Relaxed structures from a DFT study of Br on Te's site in Bi3SbTe6 (R-3m)

They can include metastable forms and reference structures, such as a clean host or a free molecule. Learned potentials proposed many of the starting structures, and made any amorphous part.

A periodic cell (Bi18BrSb6Te35, charge +1), relaxed in r2SCAN+rVV10:
60
Lattice="-4.3691 -2.5225 -10.4233 8.7383 5.045 -10.4233 0 -15.1351 0" pbc="T T T"
Sb 4.365 -7.597 -18.861
Bi 4.358 -0.014 -18.817
Te 4.387 -10.038 -17.11
Te 2.252 -6.357 -17.102
Te 2.141 1.237 -17.111
Te 4.346 -2.515 -17.019
Te 0.006 -5.044 -14.298
Te 0.018 -12.673 -14.17
Te 2.248 -8.822 -14.167
Te 6.497 -8.82 -14.175
Te 4.376 -5.123 -14.209
Te 2.142 -1.218 -14.172
Te 6.59 -1.212 -14.165
Br 4.365 2.519 -14.002
Bi -2.212 -11.352 -12.511
Sb 4.388 -7.56 -12.463
Bi 0.011 -7.534 -12.517
Bi -2.144 -3.798 -12.513
Bi 2.172 -3.81 -12.512
Bi 6.59 -3.793 -12.515
Sb 0.007 0.003 -12.466
Bi 2.093 -11.302 -12.338
Bi 4.366 -0.104 -12.34
Bi 6.649 3.839 -12.338
Te 0.004 -10.094 -10.468
Te 4.372 -2.519 -10.47
Te -2.19 -13.866 -10.445
Te 4.367 -10.078 -10.415
Te -2.179 -6.311 -10.444
Te 2.192 -6.299 -10.444
Te 6.554 -6.3 -10.445
Te 0.007 -2.536 -10.444
Te 2.173 1.252 -10.418
Te 6.563 1.253 -10.417
Bi -0.015 -12.624 -8.378
Bi 2.166 -8.824 -8.369
Bi 6.54 -8.832 -8.393
Sb -0.024 -5.041 -8.436
Bi 2.171 -1.274 -8.377
Bi 6.551 -1.281 -8.37
Bi -2.129 -1.229 -8.351
Sb 4.368 2.522 -8.415
Bi -2.262 -8.797 -8.335
Bi 4.36 -5.13 -8.338
Te -2.246 -11.391 -6.684
Te 2.246 -11.378 -6.68
Te -0.01 -7.492 -6.675
Te -2.131 -3.798 -6.693
Te 2.121 -3.823 -6.683
Te 4.379 0.065 -6.68
Te 4.365 -7.594 -6.597
Te 0.015 0.003 -6.598
Te 0.005 -10.083 -3.875
Te 2.117 -6.264 -3.786
Te -0.023 -2.578 -3.75
Te 2.249 1.297 -3.779
Bi 0.01 -12.57 -2.091
Sb 0.013 -5.035 -2.038
Te -0.008 -0.005 -0.054
Te 0.011 -7.569 -0.021

A periodic cell (Bi18BrSb6Te35, charge -1), relaxed in r2SCAN+rVV10:
60
Lattice="-4.3691 -2.5225 -10.4233 8.7383 5.045 -10.4233 0 -15.1351 0" pbc="T T T"
Sb 4.358 -7.581 -18.83
Bi 4.359 -0.046 -18.812
Te 2.146 -13.889 -17.097
Te 4.369 -9.992 -17.121
Te 2.243 -6.378 -17.081
Te 4.377 -2.536 -17.044
Br 4.766 2.691 -14.478
Te 0.032 -5.066 -14.256
Te 0.025 -12.676 -14.156
Te 6.531 -8.79 -14.161
Te 4.368 -5.112 -14.198
Te 2.142 -1.212 -14.164
Te 2.264 -8.893 -14.133
Te 6.544 -1.168 -14.137
Bi -2.19 -11.342 -12.476
Bi 0.031 -7.591 -12.496
Bi -2.128 -3.802 -12.467
Bi 2.195 -3.795 -12.475
Bi 6.556 -3.751 -12.498
Bi 2.233 -11.472 -12.423
Bi 6.621 -11.311 -12.434
Sb 4.369 -7.571 -12.435
Sb 0.026 0.012 -12.436
Bi 4.291 0.091 -12.421
Te 0.067 -10.163 -10.463
Te 2.208 -6.324 -10.457
Te 4.342 -2.421 -10.47
Te -2.17 -13.866 -10.416
Te 4.368 -10.101 -10.405
Te -2.177 -6.324 -10.422
Te 6.544 -6.29 -10.424
Te 0.019 -2.518 -10.413
Te 6.538 1.269 -10.405
Te 2.129 -13.894 -10.307
Sb 4.367 -12.611 -8.366
Bi -2.155 -8.883 -8.404
Bi 2.162 -8.814 -8.358
Bi 6.509 -8.816 -8.393
Sb -0.013 -5.052 -8.414
Bi 4.34 -5.008 -8.398
Bi 6.566 -1.28 -8.359
Bi -0.024 -12.61 -8.315
Bi 2.171 -1.275 -8.317
Bi -2.15 -1.245 -8.35
Te -0.032 -7.479 -6.652
Te -2.089 -3.841 -6.706
Te -0.02 -15.141 -6.559
Te -2.302 -11.379 -6.607
Te 2.236 -11.364 -6.646
Te 4.358 -7.548 -6.621
Te 2.106 -3.857 -6.616
Te 4.383 0.066 -6.65
Te 0.003 -10.058 -3.838
Te 2.125 -6.276 -3.772
Te 0.023 -2.565 -3.732
Te 2.25 1.294 -3.731
Bi 0.018 -12.561 -2.046
Sb -0.002 -5.04 -2.011
Te -0.005 -7.543 -0.026
Te -0.016 -0.008 -0.049

A periodic cell (Bi18BrSb6Te35, charge +1), relaxed in r2SCAN+rVV10:
60
Lattice="-4.3691 -2.5225 -10.4233 8.7383 5.045 -10.4233 0 -15.1351 0" pbc="T T T"
Sb 4.367 -7.572 -18.841
Bi 4.359 -0.057 -18.734
Te 4.383 -10.009 -17.064
Te 2.253 -6.322 -17.115
Te 2.123 1.223 -17.071
Te 4.364 -2.504 -17.027
Te 0.012 -12.666 -14.176
Te 2.223 -8.786 -14.157
Te 6.478 -8.798 -14.209
Te 4.358 -5.108 -14.164
Te -0.016 -5.034 -14.245
Te 2.147 -1.224 -14.175
Te 6.608 -1.246 -14.162
Te 4.386 2.533 -14.249
Bi -2.176 -11.359 -12.46
Bi 2.206 -11.335 -12.455
Bi -0.006 -7.552 -12.454
Bi -2.13 -3.803 -12.536
Bi 2.184 -3.775 -12.461
Bi 6.569 -3.793 -12.455
Sb 0.02 0.01 -12.455
Bi 4.394 0.012 -12.456
Bi 6.513 3.761 -12.542
Sb 4.376 -7.568 -12.44
Te -2.193 -13.894 -10.431
Te 0.001 -10.091 -10.425
Te 4.39 -10.089 -10.42
Te -2.196 -6.29 -10.424
Te 2.185 -6.306 -10.425
Te 6.566 -6.324 -10.424
Br -4.363 -2.525 -10.423
Te -0.019 -2.525 -10.433
Te 4.371 -2.522 -10.426
Te 2.185 1.261 -10.425
Te 6.567 1.282 -10.422
Bi -0.024 -12.623 -8.393
Bi -2.196 -8.821 -8.392
Bi 2.185 -8.836 -8.391
Bi 4.374 -5.061 -8.394
Sb -0.006 -5.046 -8.42
Bi 2.165 -1.279 -8.393
Bi 6.547 -1.255 -8.394
Sb 4.346 2.509 -8.407
Bi 6.506 -8.813 -8.311
Bi -2.145 -1.239 -8.307
Te -2.239 -11.368 -6.689
Te 2.224 -11.389 -6.678
Te 0.014 -7.502 -6.687
Te 2.145 -3.829 -6.694
Te 4.358 0.053 -6.68
Te 4.386 -7.58 -6.604
Te -2.108 -3.814 -6.644
Te -0.016 -0.012 -6.602
Te 0.007 -10.113 -3.822
Te -0.012 -2.603 -3.786
Te 2.246 1.297 -3.779
Te 2.119 -6.29 -3.739
Bi 0.011 -12.557 -2.111
Sb 0 -5.038 -2.019
Te 0.001 -7.568 -0.002

A periodic cell (Bi18BrSb6Te35, charge -1), relaxed in r2SCAN+rVV10 with forces of up to 0.10 eV/Å left:
60
Lattice="-4.3691 -2.5225 -10.4233 8.7383 5.045 -10.4233 0 -15.1351 0" pbc="T T T"
Sb 4.357 -7.583 -18.87
Bi 4.312 0.162 -18.735
Te 2.261 -6.334 -17.114
Te 2.05 -13.948 -16.955
Te 4.372 -9.997 -17.025
Te 4.335 -2.473 -17.029
Te 4.353 -12.62 -14.266
Te 0.047 -5.035 -14.297
Te 0.008 -12.656 -14.176
Te 6.472 -8.791 -14.226
Te 4.368 -5.082 -14.195
Te 2.146 -1.236 -14.173
Te 2.216 -8.777 -14.146
Te 6.61 -1.265 -14.144
Bi -2.128 -3.787 -12.607
Bi 6.526 3.766 -12.577
Sb 0.016 -15.123 -12.462
Bi -2.175 -11.349 -12.45
Bi -0.018 -7.532 -12.455
Bi 2.192 -3.778 -12.45
Bi 6.574 -3.819 -12.453
Bi 2.203 -11.322 -12.446
Sb 4.39 -7.545 -12.428
Bi 4.401 0.002 -12.446
Te -2.218 -13.911 -10.438
Te -4.366 -10.088 -10.416
Te -0.011 -10.066 -10.433
Te 4.42 -10.073 -10.427
Te 6.586 -6.373 -10.402
Te 2.188 -6.305 -10.415
Te -2.227 -6.248 -10.402
Te -0.049 -2.532 -10.439
Te 4.385 -2.546 -10.433
Te 2.172 1.256 -10.434
Te 6.592 1.296 -10.427
Bi -0.052 -12.631 -8.401
Bi -2.222 -8.78 -8.359
Bi 2.211 -8.826 -8.389
Sb -0.019 -5.052 -8.45
Bi 4.394 -5.105 -8.358
Bi 2.143 -1.298 -8.402
Bi 6.566 -1.242 -8.392
Sb 4.333 2.501 -8.425
Bi 6.669 -8.958 -8.312
Bi -2.297 -1.325 -8.307
Te -2.245 -11.365 -6.694
Te 2.222 -11.401 -6.698
Te 0.015 -7.49 -6.691
Te 2.142 -3.832 -6.696
Te 4.341 0.057 -6.699
Te 4.4 -7.624 -6.6
Te -2.101 -3.829 -6.607
Te -0.038 -0.024 -6.643
Te 0.029 -10.051 -3.877
Te 2.243 1.294 -3.862
Te 2.15 -6.29 -3.769
Te -0.007 -2.612 -3.808
Bi 0.027 -12.56 -2.184
Sb 0.027 -5.037 -2.008
Br 0.036 0.019 -0.344

A periodic cell (Bi18BrSb6Te35, charge +1), relaxed in r2SCAN+rVV10:
60
Lattice="-4.3691 -2.5225 -10.4233 8.7383 5.045 -10.4233 0 -15.1351 0" pbc="T T T"
Sb 4.375 -7.572 -18.842
Bi 4.352 -0.02 -18.8
Te 4.4 -10.044 -17.099
Te 2.253 -6.348 -17.114
Te 2.122 1.225 -17.105
Te 4.348 -2.528 -17.029
Te -0.008 -5.059 -14.27
Te -0.005 -12.683 -14.196
Te 2.231 -8.803 -14.16
Te 6.488 -8.784 -14.159
Te 4.343 -5.091 -14.173
Te 2.147 -1.227 -14.214
Te 6.618 -1.22 -14.17
Te 4.388 2.534 -14.235
Sb 0.008 -15.073 -12.555
Bi -2.198 -11.356 -12.453
Bi 2.217 -11.348 -12.459
Bi 6.556 -11.338 -12.463
Bi 0.007 -7.546 -12.457
Bi -2.195 -3.806 -12.526
Bi 2.21 -3.8 -12.525
Bi 6.573 -3.771 -12.46
Bi 4.389 0.021 -12.467
Sb 4.367 -7.564 -12.426
Te -2.178 -13.883 -10.425
Te -4.368 -10.085 -10.423
Te -0.002 -10.086 -10.425
Te 4.369 -10.091 -10.425
Te -2.175 -6.293 -10.418
Te 2.179 -6.293 -10.421
Te 6.554 -6.303 -10.424
Te -4.35 -2.522 -10.418
Br -0.002 -2.524 -10.421
Te 4.351 -2.521 -10.43
Te 2.18 1.25 -10.43
Te 6.556 1.263 -10.424
Bi -0.005 -12.628 -8.394
Sb 4.343 -12.614 -8.423
Bi -2.219 -8.83 -8.384
Bi 2.196 -8.823 -8.396
Bi 6.537 -8.838 -8.388
Bi 4.36 -5.057 -8.385
Bi 6.552 -1.271 -8.386
Bi -2.209 -16.379 -8.329
Sb -0.014 -5.104 -8.302
Bi 2.196 -1.238 -8.32
Te -2.228 -11.374 -6.685
Te 2.235 -11.37 -6.694
Te 0.003 -7.494 -6.656
Te 4.349 0.05 -6.669
Te 0.008 -15.117 -6.583
Te 4.38 -7.566 -6.622
Te -2.148 -3.812 -6.634
Te 2.159 -3.804 -6.634
Te 2.208 -13.849 -3.788
Te -0.009 -10.091 -3.803
Te 0.026 -2.567 -3.756
Te 2.134 -6.287 -3.73
Bi 0.006 -12.597 -2.034
Sb 0.023 -5.043 -2.007

A periodic cell (Bi18BrSb6Te35, charge -1), relaxed in r2SCAN+rVV10:
60
Lattice="-4.3691 -2.5225 -10.4233 8.7383 5.045 -10.4233 0 -15.1351 0" pbc="T T T"
Sb 4.4 -7.676 -18.811
Bi 4.303 -0.049 -18.838
Te 2.085 -13.915 -17.14
Te 4.403 -10.054 -17.126
Te 2.249 -6.373 -17.145
Te 4.336 -2.561 -17.064
Te 0.003 -12.574 -14.274
Te 0.009 -5.088 -14.303
Te 2.178 -1.207 -14.315
Te 4.373 -12.564 -14.194
Te 2.234 -8.789 -14.16
Te 4.433 -5.151 -14.234
Te 6.638 -1.262 -14.151
Te 6.461 -8.789 -14.127
Sb 0.035 -15.03 -12.691
Bi -2.21 -3.816 -12.598
Bi 2.275 -3.819 -12.647
Bi 0.009 -7.557 -12.462
Bi 4.39 0.015 -12.505
Bi -2.188 -11.426 -12.411
Bi 2.204 -11.329 -12.436
Bi 6.571 -11.296 -12.404
Sb 4.317 -7.536 -12.376
Bi 6.598 -3.786 -12.445
Br 0.124 -2.397 -11.03
Te 4.314 -2.528 -10.458
Te 2.159 1.22 -10.463
Te -2.142 -13.999 -10.419
Te -0.017 -10.101 -10.411
Te 4.352 -10.076 -10.442
Te 6.535 -6.317 -10.41
Te -2.162 -6.246 -10.425
Te 2.126 -6.221 -10.44
Te -4.284 -2.534 -10.403
Te 6.542 1.249 -10.42
Sb 4.306 -12.608 -8.464
Bi -0.03 -12.665 -8.434
Bi 6.594 -8.8 -8.371
Bi 4.328 -5.065 -8.431
Bi 6.548 -1.321 -8.425
Bi -2.134 -8.797 -8.333
Bi 2.109 -8.763 -8.337
Bi -1.841 -1.649 -8.287
Bi 2.124 -1.277 -8.262
Sb -0.189 -4.476 -8.227
Te -2.23 -11.423 -6.708
Te 2.224 -11.376 -6.73
Te 4.35 0.053 -6.715
Te -0.018 -7.572 -6.612
Te 4.354 -7.546 -6.645
Te 2.132 -3.775 -6.573
Te 0.004 -0.003 -6.521
Te -2.325 -3.896 -6.384
Te 2.199 -13.829 -3.841
Te 0.007 -10.111 -3.805
Te -0.021 -2.595 -3.753
Te 2.117 -6.322 -3.703
Bi 0.01 -12.595 -2.041
Sb 0.076 -5.06 -1.935
Te 0.012 -7.573 -0.03

A periodic cell (Bi36BrSb12Te71, charge +1), relaxed in r2SCAN+rVV10:
120
Lattice="-4.3691 -12.6126 10.4233 -13.1074 2.5225 10.4233 -13.1074 -2.5225 -10.4233" pbc="T T T"
Te -15.364 -3.826 -6.676
Te -13.108 -2.526 -3.798
Te -15.362 -6.282 -3.716
Te -17.487 -2.598 -3.716
Te -8.728 -2.593 -3.716
Bi -15.281 -8.832 -2.004
Sb -17.479 -5.05 -1.992
Bi -13.107 -5.03 -2.037
Sb -8.737 -5.047 -1.995
Bi -19.657 -1.255 -2.005
Bi -15.277 -1.273 -2.038
Bi -10.938 -1.273 -2.037
Bi -6.556 -1.256 -2.005
Te -15.302 -11.369 -0.004
Te -17.479 -7.573 0.004
Te -13.107 -7.568 -0.002
Te -8.739 -7.568 -0.001
Te -24.038 -3.767 0.002
Te -19.666 -3.784 0.004
Te -15.291 -3.785 -0.001
Te -10.925 -3.787 -0.001
Te -6.551 -3.785 0.008
Te -21.864 0 -0.004
Te -13.107 0 -0.001
Te -8.739 -0.002 0.001
Te -4.35 -0.001 0.003
Br 0 -0.001 0
Bi -21.837 -10.091 2.015
Sb -17.474 -10.083 2.001
Bi -13.112 -10.082 2.008
Bi -24.028 -6.297 2.015
Bi -19.64 -6.294 2.044
Bi -15.302 -6.294 2.038
Bi -10.906 -6.293 2.041
Bi -6.571 -6.301 2.035
Sb -21.844 -2.523 2
Bi -17.472 -2.537 2.035
Sb -13.106 -2.521 1.998
Bi -8.741 -2.539 2.036
Sb -4.372 -2.524 1.994
Bi -19.706 -13.848 2.094
Bi -15.244 -13.846 2.09
Bi -26.216 -2.575 2.093
Te -17.475 -12.533 3.743
Te -24.083 -8.861 3.714
Te -19.599 -8.865 3.724
Te -15.352 -8.865 3.722
Te -10.868 -8.872 3.718
Te -6.622 -8.87 3.721
Te -21.844 -4.972 3.723
Te -13.107 -4.97 3.726
Te -4.37 -4.98 3.719
Te -23.96 -1.3 3.745
Te -19.717 -1.292 3.719
Te -15.228 -1.295 3.721
Te -10.985 -1.296 3.723
Te -6.495 -1.295 3.72
Te -21.829 -12.622 3.784
Te -13.121 -12.62 3.778
Te -26.215 -5.026 3.785
Te -17.47 -5.04 3.8
Te -8.739 -5.045 3.799
Te -21.845 -7.568 6.623
Te -13.113 -7.573 6.621
Te -4.369 -7.588 6.638
Te -17.463 0.007 6.643
Te -8.754 0.008 6.639
Te -24.088 -11.32 6.702
Te -19.598 -11.317 6.7
Te -15.357 -11.318 6.701
Te -10.867 -11.321 6.703
Te -6.625 -11.314 6.677
Te -26.214 -7.635 6.702
Te -17.477 -7.643 6.695
Te -8.74 -7.641 6.7
Te -6.5 -3.754 6.708
Te -23.963 -3.743 6.701
Te -19.716 -3.741 6.704
Te -15.232 -3.749 6.701
Te -10.985 -3.749 6.699
Te -13.109 -0.081 6.68
Bi -4.368 -10.039 8.329
Bi -15.34 1.232 8.332
Bi -10.877 1.234 8.329
Sb -26.212 -10.091 8.427
Bi -21.843 -10.075 8.386
Sb -17.478 -10.092 8.424
Bi -13.112 -10.076 8.387
Sb -8.74 -10.09 8.422
Bi -24.013 -6.313 8.386
Bi -19.677 -6.319 8.381
Bi -15.282 -6.32 8.384
Bi -10.944 -6.32 8.379
Bi -6.556 -6.317 8.408
Bi -17.472 -2.531 8.414
Sb -13.109 -2.53 8.422
Bi -8.747 -2.523 8.408
Te -21.844 -12.611 10.421
Te -24.032 -8.828 10.414
Te -19.659 -8.826 10.422
Te -15.293 -8.828 10.424
Te -10.918 -8.829 10.418
Te -6.545 -8.847 10.42
Te -17.477 -5.045 10.423
Te -13.105 -5.041 10.418
Te -8.738 -5.046 10.423
Te -15.282 -1.245 10.426
Bi -24.027 -11.357 12.428
Bi -10.926 -11.359 12.427
Sb -21.847 -7.566 12.417
Sb -13.105 -7.564 12.414
Bi -15.302 -3.783 12.426
Bi -19.646 -11.34 12.459
Bi -15.307 -11.341 12.46
Bi -17.477 -7.583 12.459
Te -21.856 -10.02 14.138
Te -13.096 -10.016 14.138
Te -15.222 -6.332 14.139
Te -17.475 -10.087 14.22
Te -15.22 -8.788 17.098

A periodic cell (Bi18BrSb6Te35, charge +1), relaxed in HSE06:
60
Lattice="-4.3691 -2.5225 -10.4233 8.7383 5.045 -10.4233 0 -15.1351 0" pbc="T T T"
Sb 4.36 -7.574 -18.852
Bi 4.355 -0.059 -18.744
Te 4.38 -10 -17.098
Te 2.255 -6.331 -17.146
Te 4.362 -2.51 -17.065
Te 2.106 1.214 -17.103
Te 6.472 -8.791 -14.176
Te -0.01 -5.03 -14.207
Te 4.392 2.536 -14.213
Te 0.018 -12.674 -14.142
Te 2.238 -8.778 -14.124
Te 4.361 -5.116 -14.132
Te 2.141 -1.216 -14.142
Te 6.624 -1.238 -14.128
Bi -2.125 -3.799 -12.525
Bi 6.517 3.762 -12.53
Bi -2.172 -11.355 -12.448
Bi 2.212 -11.333 -12.444
Sb 4.382 -7.565 -12.429
Bi 0 -7.549 -12.442
Bi 2.188 -3.772 -12.449
Bi 6.571 -3.791 -12.443
Sb 0.026 0.014 -12.443
Bi 4.398 0.015 -12.446
Te -2.194 -13.893 -10.432
Te 0.002 -10.092 -10.424
Te 4.39 -10.088 -10.421
Te -2.195 -6.29 -10.424
Te 2.185 -6.306 -10.425
Te 6.566 -6.324 -10.424
Br -4.363 -2.525 -10.423
Te -0.019 -2.526 -10.433
Te 4.37 -2.521 -10.426
Te 2.185 1.261 -10.425
Te 6.568 1.282 -10.421
Bi -0.029 -12.627 -8.403
Bi -2.199 -8.824 -8.404
Bi 2.181 -8.838 -8.403
Bi 4.369 -5.064 -8.406
Sb -0.012 -5.05 -8.431
Bi 2.159 -1.281 -8.404
Bi 6.543 -1.258 -8.406
Sb 4.339 2.506 -8.419
Bi 6.501 -8.816 -8.322
Bi -2.149 -1.241 -8.319
Te -2.256 -11.376 -6.723
Te 2.231 -11.397 -6.711
Te 0.011 -7.494 -6.719
Te -2.102 -3.821 -6.677
Te 2.13 -3.837 -6.727
Te 4.353 0.061 -6.714
Te 4.38 -7.584 -6.642
Te -0.022 -0.015 -6.638
Te 0.01 -10.107 -3.784
Te -0.009 -2.613 -3.753
Te 2.116 -6.281 -3.708
Te 2.263 1.306 -3.747
Bi 0.016 -12.555 -2.101
Sb 0.008 -5.036 -2.008
Te 0.001 -7.568 -0.002

A periodic cell (Bi18BrSb6Te35, net moment 1 μB), relaxed in HSE06:
60
Lattice="-4.3691 -2.5225 -10.4233 8.7383 5.045 -10.4233 0 -15.1351 0" pbc="T T T"
Sb 4.35 -7.574 -18.869
Bi 4.346 -0.044 -18.751
Te 2.246 -6.327 -17.164
Te 4.376 -10.019 -17.126
Te 4.357 -2.507 -17.09
Te 2.116 1.223 -17.12
Te 6.488 -8.8 -14.17
Te -0.007 -5.029 -14.208
Te 4.389 2.535 -14.214
Te 0.012 -12.664 -14.134
Te 2.233 -8.787 -14.125
Te 4.358 -5.106 -14.134
Te 2.145 -1.227 -14.134
Te 6.614 -1.242 -14.126
Bi -2.174 -11.359 -12.456
Bi 2.211 -11.325 -12.452
Bi 0 -7.549 -12.461
Bi -2.137 -3.786 -12.545
Bi 2.184 -3.771 -12.458
Bi 6.571 -3.794 -12.461
Bi 4.404 0.01 -12.454
Bi 6.524 3.767 -12.55
Sb 4.385 -7.554 -12.427
Sb 0.034 0.02 -12.442
Te -2.198 -13.887 -10.443
Te -0.007 -10.079 -10.434
Te 4.387 -10.083 -10.429
Te -2.197 -6.285 -10.435
Te 2.185 -6.307 -10.437
Te 6.567 -6.328 -10.435
Te -0.018 -2.529 -10.444
Te 4.375 -2.535 -10.435
Te 2.184 1.261 -10.437
Te 6.567 1.273 -10.429
Bi -0.037 -12.622 -8.417
Bi -2.2 -8.819 -8.411
Bi 2.183 -8.843 -8.418
Sb -0.016 -5.059 -8.447
Bi 4.37 -5.063 -8.411
Bi 2.158 -1.289 -8.419
Bi 6.541 -1.256 -8.419
Sb 4.335 2.503 -8.427
Bi 6.504 -8.827 -8.327
Bi -2.155 -1.245 -8.32
Te -2.244 -11.371 -6.745
Te 2.223 -11.387 -6.739
Te 4.378 -7.586 -6.666
Te 0.012 -7.506 -6.74
Te -2.119 -3.814 -6.704
Te 2.137 -3.826 -6.746
Te -0.023 -0.015 -6.66
Te 4.356 0.051 -6.739
Te 0.012 -10.104 -3.784
Te 2.252 1.298 -3.753
Te 2.125 -6.287 -3.71
Te -0.008 -2.594 -3.747
Bi 0.023 -12.572 -2.12
Sb 0.018 -5.039 -2.004
Te 0 -7.567 -0.012
Br 0.002 0.001 -0.027

A periodic cell (Bi18BrSb6Te35, charge -1), relaxed in HSE06:
60
Lattice="-4.3691 -2.5225 -10.4233 8.7383 5.045 -10.4233 0 -15.1351 0" pbc="T T T"
Te 4.356 -5.064 -20.823
Sb 4.327 -7.586 -18.882
Bi 4.174 0.514 -18.71
Te 2.263 -6.362 -17.163
Te 4.367 -10.045 -17.027
Te 4.343 -2.534 -17.036
Te 1.934 1.117 -16.865
Te 0.1 -5.084 -14.291
Te 6.443 -8.775 -14.228
Te 4.359 2.517 -14.232
Te 0.004 -12.631 -14.115
Te 2.207 -8.777 -14.088
Te 4.374 -5.131 -14.134
Te 2.171 -1.251 -14.115
Te 6.611 -1.268 -14.087
Bi -2.057 -3.812 -12.681
Bi 6.5 3.753 -12.61
Sb 0.038 0.021 -12.479
Bi -2.164 -11.335 -12.423
Bi 2.234 -11.293 -12.379
Sb 4.388 -7.554 -12.44
Bi -0.055 -7.515 -12.396
Bi 6.573 -3.858 -12.396
Bi 2.21 -3.776 -12.423
Bi 4.445 0.013 -12.379
Te -2.216 -13.913 -10.474
Te -0.007 -10.078 -10.454
Te -0.049 -2.531 -10.474
Te 4.377 -2.534 -10.455
Te 4.447 -10.102 -10.405
Te 6.6 -6.422 -10.418
Te 2.162 -6.309 -10.399
Te -2.262 -6.208 -10.417
Te 2.17 1.253 -10.422
Te 6.583 1.334 -10.405
Sb -0.037 -5.072 -8.457
Bi -0.088 -12.622 -8.444
Bi 2.271 -8.799 -8.361
Bi -2.281 -8.733 -8.355
Bi 4.404 -5.177 -8.356
Bi 2.132 -1.333 -8.445
Bi 6.623 -1.2 -8.361
Sb 4.275 2.468 -8.408
Bi 6.901 -9.256 -8.287
Bi -2.258 -1.303 -8.242
Te -2.27 -11.37 -6.757
Te 2.126 -3.848 -6.756
Te 2.186 -11.403 -6.728
Te -0.009 -7.472 -6.739
Te -0.036 -0.021 -6.683
Te 4.324 0.026 -6.728
Te 4.347 -7.586 -6.612
Te -2.147 -3.807 -6.604
Te 0.017 -9.984 -3.868
Te 2.307 1.331 -3.861
Te -0.008 -2.646 -3.804
Te 2.113 -6.26 -3.711
Bi 0.04 -12.489 -2.257
Sb 0.022 -5.036 -2.017
Br 0.161 0.092 -0.622

A periodic cell (Bi18BrSb6Te35, charge +1), relaxed in DD-RSH-CAM:
60
Lattice="-4.3691 -2.5225 -10.4233 8.7383 5.045 -10.4233 0 -15.1351 0" pbc="T T T"
Sb 4.36 -7.571 -18.841
Bi 4.351 -0.066 -18.733
Te 4.374 -10.006 -17.073
Te 2.248 -6.329 -17.116
Te 2.114 1.219 -17.074
Te 4.361 -2.503 -17.03
Te 0.015 -12.669 -14.168
Te 2.233 -8.784 -14.156
Te 6.48 -8.79 -14.201
Te 4.359 -5.11 -14.16
Te -0.013 -5.031 -14.242
Te 2.145 -1.222 -14.168
Te 6.616 -1.243 -14.156
Te 4.394 2.537 -14.249
Bi -2.175 -11.356 -12.456
Bi 2.214 -11.334 -12.454
Bi 0.002 -7.548 -12.451
Bi -2.118 -3.802 -12.537
Bi 2.186 -3.774 -12.456
Bi 6.573 -3.793 -12.452
Sb 0.027 0.015 -12.452
Bi 4.398 0.017 -12.455
Bi 6.512 3.76 -12.546
Sb 4.378 -7.562 -12.44
Te -2.193 -13.891 -10.431
Te 0.001 -10.092 -10.425
Te 4.39 -10.09 -10.422
Te -2.193 -6.291 -10.425
Te 2.185 -6.306 -10.425
Te 6.565 -6.323 -10.425
Br -4.367 -2.523 -10.424
Te -0.019 -2.524 -10.431
Te 4.369 -2.522 -10.426
Te 2.186 1.261 -10.425
Te 6.563 1.278 -10.423
Bi -0.028 -12.629 -8.394
Bi -2.202 -8.821 -8.396
Bi 2.184 -8.839 -8.395
Sb -0.009 -5.052 -8.419
Bi 4.368 -5.065 -8.398
Bi 2.158 -1.279 -8.395
Bi 6.545 -1.258 -8.396
Sb 4.341 2.507 -8.407
Bi 6.49 -8.813 -8.31
Bi -2.144 -1.238 -8.305
Te -2.246 -11.371 -6.695
Te 2.226 -11.393 -6.685
Te 0.013 -7.502 -6.691
Te 2.137 -3.83 -6.696
Te 4.355 0.056 -6.685
Te 4.385 -7.583 -6.609
Te -2.108 -3.823 -6.649
Te -0.023 -0.015 -6.602
Te 0.009 -10.111 -3.819
Te -0.004 -2.607 -3.779
Te 2.257 1.301 -3.778
Te 2.124 -6.284 -3.737
Bi 0.019 -12.547 -2.114
Sb 0.009 -5.04 -2.018
Te 0.001 -7.569 -0.002

A periodic cell (Bi18BrSb6Te35, net moment 1 μB), relaxed in DD-RSH-CAM:
60
Lattice="-4.3691 -2.5225 -10.4233 8.7383 5.045 -10.4233 0 -15.1351 0" pbc="T T T"
Sb 4.352 -7.574 -18.86
Bi 4.346 -0.039 -18.737
Te 4.378 -10.015 -17.082
Te 2.245 -6.327 -17.119
Te 2.117 1.222 -17.064
Te 4.352 -2.503 -17.029
Te -0.007 -5.024 -14.268
Te 4.39 2.536 -14.266
Te 0.014 -12.667 -14.178
Te 2.229 -8.787 -14.17
Te 6.484 -8.8 -14.214
Te 4.358 -5.106 -14.179
Te 2.144 -1.223 -14.178
Te 6.612 -1.244 -14.171
Bi -2.141 -3.783 -12.559
Bi 6.528 3.769 -12.556
Bi -2.176 -11.358 -12.469
Bi 2.213 -11.328 -12.47
Bi 0 -7.544 -12.479
Bi 2.184 -3.774 -12.471
Bi 6.575 -3.796 -12.481
Sb 0.031 0.019 -12.451
Bi 4.402 0.013 -12.472
Sb 4.383 -7.556 -12.435
Te -2.199 -13.887 -10.442
Te -0.006 -10.082 -10.434
Te 4.388 -10.082 -10.43
Te -2.196 -6.286 -10.435
Te 2.185 -6.307 -10.437
Te 6.567 -6.327 -10.435
Te -0.019 -2.531 -10.442
Te 4.374 -2.532 -10.435
Te 2.184 1.261 -10.437
Te 6.569 1.273 -10.43
Bi -0.036 -12.625 -8.399
Bi -2.205 -8.817 -8.391
Bi 2.183 -8.84 -8.405
Sb -0.014 -5.058 -8.439
Bi 4.37 -5.068 -8.392
Bi 2.157 -1.287 -8.401
Bi 6.544 -1.257 -8.405
Sb 4.337 2.504 -8.419
Bi 6.509 -8.829 -8.312
Bi -2.16 -1.248 -8.314
Te -2.242 -11.368 -6.7
Te 2.224 -11.391 -6.695
Te 0.012 -7.506 -6.695
Te -2.114 -3.815 -6.66
Te 2.141 -3.826 -6.701
Te 4.354 0.054 -6.695
Te 4.378 -7.591 -6.606
Te -0.024 -0.016 -6.608
Te 0.017 -10.108 -3.845
Te 2.125 -6.287 -3.754
Te -0.01 -2.598 -3.791
Te 2.25 1.298 -3.809
Bi 0.023 -12.576 -2.135
Sb 0.017 -5.04 -2.013
Te 0 -7.567 -0.013
Br 0.002 0.001 -0.029
